First-principles data

[rev-vdW-DF2] bare Ir(111), band of the skeletal bend at N bonded to two C and two Ir (mixed with the rock of CH3 bonded to N; the higher in wavenumber of 2 such; one mode per cell) at the reacting site after the step SiMe3* → SiMe2* + Me* (earlier: SiMe3(NMe2) dissociates at its bond to NMe2), 1.0 nm² cell (remark: such values missed their lab check in r2SCAN+rVV10; the product may have lower forms): harmonic frequency ω = 520 cm⁻¹
[harmonic transition-state theory on RPBE//rev-vdW-DF2] the reaction MoO2Br2* → MoOBr2* + O* on Si-terminated tetragonal MoSi2(112) precovered with 6.5 Br per nm², 1.24 nm² cell (remark: the surface itself rearranges; it may split as it lands; the layer has a lower arrangement that the search missed; the saddle has no imaginary mode on a rigid slab; may be too fast, as any rise to the separated fragments isn't counted; the reactant is unbound in this method, so this means little): decadic logarithm of the forward rate coefficient in s⁻¹ at 200 °C = 2.0, decadic logarithm of the forward rate coefficient in s⁻¹ at 300 °C = 3.9, decadic logarithm of the forward rate coefficient in s⁻¹ at 400 °C = 5.2
[r2SCAN] substitutional Li on the Zr site in amorphous Cu50Zr50, mean value over the sites sampled (remark: a learned potential made the glass): Bader charge of Li = 0.84 e, Bader region volume of the Li atom = 3.5 Å3, magnetic moment of Li = 0 μ_B, nearest-neighbour distance from Li = 2.60 Å
[HSE06 on r2SCAN geometries] am-Ga2O3, Ga atom (bonded to 5 O at 1.86 to 2.04 Å), pristine structure from quench run 8 (remark: such values missed their lab check; a learned potential made the glass; the sign means little, as η is near 1): gallium-71 quadrupolar coupling C_Q = 8.6 MHz
[r2SCAN] diamond-cubic Ge (Fd-3m), S on Ge's site next to interstitial H, at the measured lattice, charge +1, C3v symmetry, local vibrational mode: the highest of 3, mainly a stretch of Ge-H (remark: the cell may be too small): harmonic frequency shift on replacing the defect's hydrogen with deuterium = -613.6 cm⁻¹, harmonic H/D frequency ratio with the defect's H replaced by D = 1.405
[r2SCAN] amorphous indium zinc oxide with an atomic In:Zn ratio of 5:1, O atom (bonded to 3 In and 1 Zn; 2.85 Å from the defect) at an O vacancy holding two H (charge 0; as two H on metals; the missing O was bonded to 2 In and 1 Zn; nearest metals Zn at 1.9 Å, In at 2.2 Å, In at 2.4 Å, Zn at 3.2 Å and In at 3.4 Å) (remark: not checked against measurements; a learned potential made the glass; the structure isn't a minimum in HSE06; with the core hole its sign may differ): O 1s XPS binding energy shift (initial-state approximation) referenced to the mean of all O sites in the defect-free film = 0.45 eV, initial-state O 1s core-level shift (CLS) from the same atom's binding energy in the pristine structure = 0.10 eV
[rev-vdW-DF2] surface reaction SiH2I2(ad) → SiHI2(ad) + H(ad) on the Si termination of C54-TiSi2(111) in the presence of 10.3 preadsorbed Cl atoms per nm², slab cell with a surface area of 1.36 nm² (remark: the layer has a lower arrangement that the search missed; the surface itself rearranges; counts from the reactant's rearranged layer; may include a further rebuilding of the surface; the barrier may be too low, as DFT didn't follow the whole path): silicon-hydrogen distance in the activated complex (bond being broken) = 2.35 Å, magnitude of the imaginary frequency at the transition state in the rigid-slab approximation = 654 cm⁻¹, net Bader charge of the adsorbate at the transition state = -0.50 e, ZPE difference between transition state and initial state = -0.09 eV
[HSE06] monoclinic HfO2 (P21/c), Ta on Hf's site next to interstitial H, charge +1, spin 1/2, about C1 symmetry, nucleus: Ta with 7 O at 2.06 to 2.19 Å and 1 H at 2.35 Å, part of the defect and with the most spin (remark: this charge is never the stable one): net spin within the atom's Voronoi cell = 0.685 electrons, l = 0 projected spin population in the atom's PAW sphere = 0.080 electrons, p-projected spin magnetization within the atom's PAW sphere = 0.002 electrons, d-orbital spin population in the atom's PAW sphere = 0.681 electrons, f component of the site's PAW-sphere spin magnetisation = 0.001 electrons
[r2SCAN] amorphous indium zinc oxide with an atomic In:Zn ratio of 1:2, O atom (bonded to 1 In and 3 Zn; 3.92 Å from the defect) at interstitial H (charge -1; as a hydroxyl; nearest metals Zn at 2.5 Å, Zn at 2.5 Å, In at 2.7 Å, In at 2.9 Å and Zn at 3.0 Å) (remark: such values missed their lab check; a learned potential made the glass; it may ionize in a larger cell; metals trap two of the electrons, and in HSE06 such forms are almost never as stable as charge +1; includes a lasting rearrangement of the glass; the sign means little, as η is near 1): C_Q(¹⁷O) = -2.76 MHz, quadrupole asymmetry parameter η = 0.92
[RPBE on rescaled rev-vdW-DF2 geometries] single W_Si defect in the first atomic layer of Ti5Si3(0001) (Si/Ti termination) (remark: the same calculation in rev-vdW-DF2 missed its lab check on pure metals; reference state: run without spin, though it may be magnetic): E_seg (vs. equivalent site 5.1 Å deep, negative when this site is preferred) = -0.07 eV
[PBEsol on HSE06 geometries] pseudomorphic Si0.5Ge0.5 on Si(001), Si vacancy (charge 0; 2.0 Å into the Si from the interface; nearest its centre are Si at 2.0 Å, Si at 2.1 Å and Si at 2.1 Å) in a stack (remark: atoms' shifts narrowly missed their lab check; one small model of the interface): defect-induced initial-state Si 2p core-level shift for one atom 2.0 Å from the defect center = 0.41 eV, initial-state contribution to the defect-induced Si 2p binding-energy shift ΔEB of an individual atom 2.1 Å from the defect center (algebraically lower of 2 distinct shifts at that distance) = 0.31 eV, mean initial-state Si 2p core-level shift (CLS) in binding energy due to the defect for 2 atoms at 2.1 Å from its centre (higher in value of 2 inequivalent sets there) = 0.38 eV, defect-induced Si 2p core-level binding energy shift (initial-state approximation, mean of 4 atoms at 3.6 Å from the defect centre) = 0.25 eV, defect-induced Si 2p core-level binding energy shift (initial-state approximation, mean of 2 atoms at 3.8 Å from the defect centre) = -0.07 eV, defect-induced Si 2p core-level binding energy shift (initial-state approximation, mean of 5 atoms at 3.9 Å from the defect centre) = -0.08 eV
[r2SCAN+rVV10 on rev-vdW-DF2 geometries] pristine Ti(0001), ordered monolayer of the thiol C12H26S (R-SH → RS* + ½ H2, R = dodecyl), 2-molecule cell, 3.85 molecules/nm² (remark: this kind of calculation missed its lab check; r2SCAN+rVV10's magnetism here may be an artefact; such changes were mostly too negative; without spin, though the layer may be magnetic): work function difference (coated minus uncoated) = -1.96 eV
[LDA] an α-In2Se3-type monolayer of Ga2Se2Te (Se-Ga-Se-Ga-Te from the bottom), the polar form is the one with its fourfold metal below, in a form with sixfold metals and the middle anion centred (AbCaB), on the polar form's lattice (remark: not checked against measurements; rough, as the gap is nearly or fully closed; the gap closes away from the polar form, so it's sensitive to the k-mesh): energy difference ΔE with respect to the polar phase = 331.40 meV per 5-atom cell
[G0W0@ωB97X-D3(BJ)//ωB97X-D3(BJ)] gaseous Ga(AsH3), name: (arsine)gallium (remark: not checked against measurements): BE of occupied level 1 (levels counted from the highest, degeneracies grouped) = 5.5 eV, BE of occupied level 2 (levels counted from the highest, degeneracies grouped) = 9.2 eV, BE of occupied level 3 (levels counted from the highest, degeneracies grouped) = 9.6 eV, BE of occupied level 4 (levels counted from the highest, degeneracies grouped) = 12.3 eV, BE of occupied level 5 (levels counted from the highest, degeneracies grouped) = 12.8 eV, BE of occupied level 6 (levels counted from the highest, degeneracies grouped) = 13.4 eV
[HSE06] β-Si3N4, silicon on the nitrogen site neighboring a magnesium atom occupying a silicon lattice site, 3-coordinate N site, mean N–Si bond length 1.74 Å, spin-only moments 0 μB (charge +3) and 1 μB (charge +2) (remark: it has rearranged away from the named sites; one vibration describes it poorly; such barriers missed their lab check, and real ones can be far lower): ΔEb for e⁻ capture (Marcus), initial charge state +3 = 1.25 eV, height of the crossing point above the initial-state minimum in the configuration coordinate diagram, hole capture at q = +2 = 1.19 eV, activation barrier for capture of a hole at charge +2, Marcus model = 0.48 eV
[DD-PBE0 on HSE06 geometries] AlN, nitrogen vacancy neighboring a lithium atom occupying an aluminum lattice site, charge 0, spin 1/2, about Cs symmetry, nucleus: Li with 3 N at 1.94 to 1.96 Å, part of the defect, 3.42 Å from the atom with the most spin: contact hyperfine coupling to the lithium-7 nucleus = 0.00 MHz, axial component b of the ⁷Li hyperfine tensor (A∥ = A_iso + 2b) = 1.53 MHz, CQ(⁷Li) = -0.41 MHz, net spin within the atom's Voronoi cell = 0.076 electrons
[binary-encounter-Bethe (BEB) theory on G0W0 levels//ωB97X-D3(BJ)] gaseous HfHCl, name: chlorohydridohafnium (remark: not checked against measurements; spin-contaminated): total electron impact ionisation cross-section at 8 eV = 0.190 Å², total electron impact ionisation cross-section at 10 eV = 0.883 Å², total electron impact ionisation cross-section at 12 eV = 1.62 Å², total electron impact ionisation cross-section at 15 eV = 3.38 Å², total electron impact ionisation cross-section at 20 eV = 5.78 Å², total electron impact ionisation cross-section at 30 eV = 8.32 Å²
[r2SCAN] TaN (P-6m2), free-standing (0001) nanofilm (thickness 0.72 nm), 5 atomic layers, both faces Ta-terminated, with 6.7 H atoms/nm² adsorbed in an ordered layer on the top face, in a competing nonmagnetic state (remark: not checked against measurements; functionals differ widely on its moments; not relaxed again in its lowest spin state; another spin state competes; the magnetic state may be spurious): ballistic Landauer conductance normalised to cross-sectional area (current parallel to [11-20], 300 K) = 0.499 ×10¹⁵ S/m², ballistic Landauer conductance normalised to cross-sectional area (current parallel to [1-100], 300 K) = 0.504 ×10¹⁵ S/m²
[rev-vdW-DF2] pristine NiAl(110), ordered monolayer of the carboxylic acid C19H38O2 (R-COOH → RCOO* + ½ H2, R = octadecyl), 1-molecule cell, 4.33 molecules/nm² (remark: this kind of calculation missed its lab check; such tilts were far too large): cant angle of the chains from the surface normal = 41 deg
[PBE0-D3(BJ)//ωB97X-D3(BJ)] the reactant complex of the gas-phase silylation CuI + SiHCl3 → Cu(SiCl3) + HI, singlet (remark: not checked against measurements): enthalpy at 298 K with respect to the infinitely separated reactants = -71.5 kJ mol⁻¹
[HSE06 ΔSCF on r2SCAN+rVV10 geometries] clean In0.5Ga0.5As(110) surface, surface Ga atom (bonded to 3 As, and to 2 O of the adsorbate; 2.1 Å below the adsorbate-free surface's top heavy atom) beside reacted O3 (split into O2 (on As and Ga) and O (on As and Ga)), adsorbed at a surface density of 0.69 × 10¹⁴ per cm² (remark: its lab check passed, but had no case like this; the alloy is an ordered stand-in; other products may be lower): Ga 2p3/2 binding energy shift relative to the substrate peak = 0.19 eV
[HSE06 ΔSCF on r2SCAN geometries] amorphous indium zinc oxide with an atomic In:Zn ratio of 1:1, In atom (neighbours O at 2.11, 2.15, 2.26 and 2.28 Å; H at 1.76 Å; nearest metal Zn at 3.00 Å; 1.76 Å from the defect) at an O vacancy with one H 4.2 Å away (charge +1; as H on metal; the missing O was bonded to 3 In and 1 Zn; the metals nearest to the vacant site are In at 2.0 Å, In at 2.3 Å, In at 2.5 Å, Zn at 2.6 Å and Zn at 2.6 Å) (remark: not checked against measurements; a learned potential made the glass; without the cell's charged background, about 0.2 eV higher per unit of positive charge): In 3d XPS binding energy shift vs. the mean over In atoms in the defect-free film = -0.01 eV
[transition-state theory on r2SCAN+rVV10] α-cristobalite SiO2(101) surface with 4.9 single silanol groups/nm², reaction O-Si(OEt)3* + H2 → O-SiH(OEt)2* + EtOH (co-reactant's ligand exchange; following O-H* + Si(OEt)4 → O-Si(OEt)3* + EtOH; the grafted Si is bonded to one O of the surface), A_cell = 1.63 nm² (remark: this method missed its lab check on barriers): log10 of the reaction rate per free site (s⁻¹) from the gas phase at 1 Torr and 100 °C = -23.7, log10 of the reaction rate per free site (s⁻¹) from the gas phase at 1 Torr and 200 °C = -17.9, log10 of the reaction rate per free site (s⁻¹) from the gas phase at 1 Torr and 300 °C = -14.1, log10 of the reaction rate per free site (s⁻¹) from the gas phase at 1 Torr and 400 °C = -11.4
[r2SCAN] amorphous indium gallium oxide with an atomic In:Ga ratio of 1:2, O atom (bonded to 1 In and 2 Ga; 3.19 Å from the defect) at an O vacancy (charge 0; the missing O was bonded to 2 Ga; nearest metals Ga at 1.6 Å, Ga at 1.7 Å, Ga at 2.6 Å, In at 3.3 Å and In at 3.5 Å) (remark: such values missed their lab check; a learned potential made the glass): C_Q(¹⁷O) = 5.08 MHz, quadrupole asymmetry parameter η = 0.31